Simulation summary

1. SiMe3(NEt2) adsorbed on bare W(110), adsorbed without dissociation, 0.88/nm²: r²SCAN+rVV10 shortest N-W bond length between adsorbate and surface 2.58 Å, shortest H-W bond length between adsorbate and surface 2.20 Å, largest adsorption-induced change in Si-N bond length 0.097 Å, largest adsorption-induced change in C-N bond length 0.039 Å, largest adsorption-induced change in C-H bond length 0.027 Å